Relaxed structures from a DFT study of these cases:
- bulk polar (Pca21) Hf0.5Zr0.5O2; ordered alloy, stress-free
- bulk bcc Mo; stress-free
- a shorted capacitor of polar (Pca21) Hf0.5Zr0.5O2 (001) between Mo(110) electrodes; 8 cation planes thick, ordered alloy, bcc Mo strained to fit the film, abrupt single-domain model

They can include metastable forms, forms that only their symmetry keeps from distorting, and reference structures, such as a clean host or a free molecule. Many lattices were held, and may come from another functional. Learned potentials proposed many of the starting structures, and made any amorphous part.

A periodic stack of film and electrode (1 H, 24 Hf, 55 Mo, 96 O and 24 Zr atoms), relaxed in r2SCAN+rVV10 with its third lattice vector free:
200
Lattice="5.2453 0 0 0.0046 15.1053 0 1.4227 2.7203 31.6553" pbc="T T T"
Hf 5.164 4.993 0.005
O 0.897 1.528 0.545
O 3.472 6.007 0.627
O 3.44 11.029 0.659
O 3.6 1.011 0.835
O 0.821 11.595 0.766
O 0.923 6.531 0.857
O 1.482 3.913 1.015
O 4.057 8.588 1.127
O 4.111 3.629 1.185
O 1.416 9.045 1.152
O 4.054 13.612 1.163
O 1.414 14.09 1.172
Hf 0.192 2.46 2.287
Zr 2.718 5.029 2.365
Hf 0.185 7.669 2.43
Zr 2.79 10.063 2.398
Hf 0.199 12.689 2.442
Zr 2.833 14.989 2.473
O 1.927 1.581 3.132
O 4.497 6.026 3.199
O 4.563 11.027 3.206
O 1.932 11.693 3.233
O 4.567 0.938 3.259
O 1.887 6.643 3.264
O 1.063 3.899 3.578
O 3.683 3.666 3.682
O 3.834 8.673 3.695
O 1.189 9.011 3.723
O 3.874 13.656 3.735
O 1.222 14.045 3.741
Zr 2.391 2.587 4.949
Hf 4.972 4.811 4.872
Zr 2.5 7.704 4.964
Hf 5.094 10.052 4.976
Zr 2.457 12.705 5.026
Hf 5.074 15.022 5.017
H 5.119 7.244 5.308
O 3.279 0.886 5.665
O 0.655 1.633 5.711
O 3.281 5.966 5.676
O 0.574 6.666 5.652
O 3.326 10.969 5.704
O 0.71 11.687 5.768
O 3.957 3.556 6.222
O 1.318 4.048 6.173
O 4.099 8.61 6.233
O 1.41 8.985 6.271
O 4.021 13.656 6.278
O 1.375 14.068 6.28
Hf 5.394 2.655 7.512
Zr 2.771 4.99 7.502
Zr 2.783 10.05 7.533
Zr 2.783 15.078 7.542
Hf 5.403 7.729 7.644
Hf 5.415 12.732 7.56
O 4.556 0.944 8.203
O 1.921 1.704 8.171
O 4.53 5.996 8.207
O 1.909 6.725 8.167
O 1.929 11.741 8.248
O 4.552 11.024 8.257
O 3.851 3.627 8.763
O 1.202 4.043 8.751
O 3.851 8.666 8.797
O 1.22 9.09 8.822
O 3.86 13.693 8.804
O 1.215 14.1 8.808
Hf 5.047 4.988 10.039
Zr 2.426 2.658 10.053
Zr 2.437 7.674 10.084
Hf 5.067 10.048 10.083
Zr 2.458 12.745 10.095
Hf 5.06 15.072 10.069
O 0.639 1.705 10.686
O 3.273 5.947 10.684
O 0.628 6.744 10.676
O 3.268 16.012 10.665
O 3.325 11.019 10.78
O 0.689 11.725 10.806
O 3.985 3.619 11.301
O 1.34 4.061 11.295
O 4.008 8.669 11.329
O 1.362 9.074 11.34
O 4.016 13.689 11.338
O 1.367 14.112 11.325
Hf 5.401 2.687 12.571
Zr 2.777 4.995 12.592
Hf 5.399 7.695 12.584
Zr 2.78 10.029 12.601
Hf 5.429 12.753 12.612
Zr 2.785 15.12 12.595
O 1.96 1.776 13.123
O 1.95 6.788 13.134
O 4.615 16.013 13.138
O 4.573 5.959 13.169
O 1.948 11.762 13.276
O 4.505 11.09 13.453
O 3.866 3.601 13.836
O 1.214 4.079 13.84
O 1.26 14.114 13.833
O 3.866 8.674 13.863
O 1.224 9.095 13.882
O 3.913 13.704 13.857
Zr 2.382 2.706 15.118
Hf 5.007 4.998 15.098
Zr 2.388 7.621 15.103
Zr 2.555 12.735 15.107
Hf 5.054 15.118 15.065
Hf 5.059 9.966 15.153
O 3.174 5.864 15.549
O 3.21 16 15.499
O 5.831 1.762 15.558
O 5.809 6.768 15.653
O 0.96 11.58 15.788
O 3.719 11.26 16.271
O 1.355 14.037 16.265
O 3.907 3.593 16.395
O 1.198 4.119 16.408
O 3.883 8.66 16.368
O 1.298 9.015 16.487
O 3.99 13.796 16.453
Hf 5.441 12.659 17.4
Zr 2.697 15.218 17.54
Hf 5.346 2.684 17.59
Zr 2.742 4.838 17.687
Hf 5.291 7.723 17.657
Zr 2.746 9.937 17.69
O 2.021 2.006 17.819
O 4.598 15.961 17.923
O 4.096 6.214 18.047
O 1.456 6.387 18.403
O 1.693 11.535 18.396
O 1.14 14.082 18.678
Mo 2.02 2.329 19.984
Mo 5.939 10.377 20.039
Mo 4.745 16.001 20.043
Mo 1.428 4.988 20.144
Mo 1.312 7.73 20.135
Mo 3.032 11.867 20.142
Mo 4.344 3.617 20.164
Mo 4.013 6.352 20.171
Mo 3.69 9.066 20.159
Mo 5.27 13.198 20.303
Mo 2.43 14.597 20.297
Mo 5.85 2.912 22.251
Mo 2.968 4.295 22.287
Mo 5.392 5.682 22.291
Mo 2.537 7.041 22.307
Mo 4.951 8.405 22.307
Mo 2.071 9.8 22.28
Mo 4.466 11.132 22.298
Mo 1.569 12.484 22.305
Mo 3.941 13.907 22.319
Mo 1.052 15.317 22.286
Mo 3.443 16.677 22.258
Mo 2.03 2.253 24.449
Mo 4.41 3.611 24.465
Mo 1.555 4.96 24.472
Mo 3.96 6.345 24.48
Mo 1.121 7.735 24.474
Mo 3.491 9.094 24.496
Mo 5.87 10.452 24.487
Mo 3.014 11.831 24.48
Mo 5.387 13.208 24.48
Mo 2.494 14.59 24.471
Mo 4.877 15.984 24.453
Mo 2.501 6.995 26.64
Mo 3.935 13.889 26.628
Mo 6.354 15.28 26.621
Mo 3.476 16.638 26.619
Mo 5.833 2.931 26.664
Mo 2.99 4.305 26.674
Mo 5.383 5.631 26.685
Mo 4.888 8.38 26.671
Mo 2.062 9.817 26.707
Mo 4.427 11.169 26.691
Mo 1.548 12.517 26.71
Mo 3.58 9.054 28.703
Mo 4.87 15.861 28.676
Mo 2.135 17.373 28.664
Mo 3.881 6.232 28.844
Mo 6.386 7.728 28.758
Mo 5.341 13.301 28.754
Mo 4.462 3.504 28.912
Mo 1.394 4.828 28.939
Mo 5.861 10.344 28.934
Mo 2.998 11.996 28.886
Mo 2.443 14.572 28.88
O 2.814 7.689 30.119
O 5.596 6.41 30.258
O 4.845 11.899 30.263
O 2.152 16.141 30.395
O 4.745 17.04 30.444
O 2.079 11.036 30.496
Zr 3.908 10.373 31.529
Zr 3.869 15.413 31.548
Hf 6.511 17.685 31.509
Zr 4.09 5.239 31.577
Hf 6.53 12.719 31.572
